Simulation summary

| Crystal | Space group | System | Functional | Remark | Calculated band gap [eV] | lab value |
|---|---|---|---|---|---|---|
| germanium diselenide | Pa-3, cubic | - | rVV10 | - | 0.00 | GeSe2 (amorphous): optical gap 2.2 eV (optical absorption) |
| AlGa2N4Y | Pm, monoclinic | - | HSE06@PBE | - | 2.54 | - |
| GeSi11 | Cm, monoclinic | +3.6% (001) biaxial strain | GW (G0W0@PBEsol) | - | 0.55 | - |
| Ta2O5 | Pmmn | +2.25% biaxial strain in the (001) plane, other dimensions held | HSE06 | - | 3.57 | unstrained Ta2O5 (phase not stated): band gap 4.2 eV (300 K) |
| zinc-blende GaP | F-43m | - | WC | - | 1.45 | band gap 2.25 eV (zincblende, indirect) |
| Hf2SSe4Te3Zr2 | - | isolated sheet, +1% uniaxial strain along the shortest lattice vector | HSE06 | doubtful: the step to a band edge, which was taken from another method's bands, may not hold here | 0.16 | - |
| HfS2Se2Sn | - | isolated sheet, -1.6% in-plane biaxial strain | PBE | - | 0.00 | - |
| germanium(IV) bromide | P-43m, cubic | - | HSE06@PBE | - | 3.49 | - |